Q: What does DFT (r2SCAN) give for Ti2MoSb(110) surface (P4/mmm) (7.2 Å thick)?
A: The work function is 4.4 eV.

Task: estimate the PET-MAD-S 1.6 (machine-learned potential) result for BaLaTi2N5 (P4/mmm).
Answer: V/N 14 Å³ per atom

Q: What does DFT (PBEsol) give for a S dopant on a F site in CsHgFCl2 (P2_1/m) (1 of 6 replaced) (remark: doubtful)?
A: The calculated largest spacing between adjacent energy levels near the Fermi level is 0.984 eV.

Q: What does DFT (PBEsol) give for Hf6InGaN (P3m1)?
A: The bulk modulus is 130 GPa.

Q: What does TASK give for Bi substituting for Se in PbB2Se4 (I422) (1 in 16)?
A: The total spin moment m_s of the cell is 0.996 μB and the maximum local spin moment is 0.353 μB.

Q: What does SCAN+rVV10 give for an O dopant on a N site (3-fold site) in SrN6 (Fddd) (1 of 36 replaced) (remark: doubtful: it includes the strain energy of another functional's geometry)?
A: The substitution energy is -0.6 eV.

Task: estimate the rVV10 result for a sheet of Nb4GeSe8 (C2/m) (1L).
Answer: ΔE_f -0.7 eV/atom

Q: What does MACE-MPA-0 (machine-learned potential) give for Ti3Ir2NiGa3 (P-62m)?
A: The elastic tensor component C44 is 76.40 GPa, the ν_H is 0.307, the polycrystalline P-wave velocity is 4.831 km s⁻¹, the transverse elastic wave velocity in the polycrystal is 2.549 km s⁻¹ and the θ_D from elastic constants is 345.9 K.

Task: estimate the r²SCAN+rVV10 result for MgAs3P (Pc) (remark: doubtful: it includes the strain energy of another functional's geometry).
Answer: ΔE_f -0.3 eV/atom

Task: estimate the DFT (r2SCAN) result for KCoCl3(10-10) surface (P6_3/mmc) (11.8 Å thick).
Answer: net magnetization 0.6 Bohr magnetons per atom

Task: estimate the r²SCAN0 result for a neutral O monovacancy (2-fold site) in Ba2SrV2O8 (R-3m) (supercell of 26 atoms) (remark: doubtful: the cell's symmetry or starting geometry may have kept it from a lower structure).
Answer: calculated largest spacing between adjacent energy levels near the Fermi level 3.234 eV and calculated HOMO-LUMO gap 3.234 eV

Q: What does PET-OMat-S (machine-learned potential) give for LaFeSi3 (I4mm) (remark: without LO-TO splitting)?
A: The ω_max(Γ) is 382 cm-1.